Simulation summary

zirconium sulfide ZrS [P4/nmm, no. 129] by DFT-HSE06 -> DOS within ~0.2 eV of E_F 0.557 states/eV per atom, mean Fermi velocity ⟨v_F⟩ 5.734 10⁵ m/s
Sb6Se4Te5 [P-1, no. 2], neutral H interstitial defect, 30-atom cell by MS-PBEl -> computed energy gap between occupied and unoccupied states 0.000 eV
MgGeAsP [I212121, no. 24] by HSE12 (remark: doubtful) -> effective mass of electrons 0.31 m₀
AgYSSe [R-3m, no. 166] by r²SCAN+D3(BJ) -> effective mass of electrons 0.35 m₀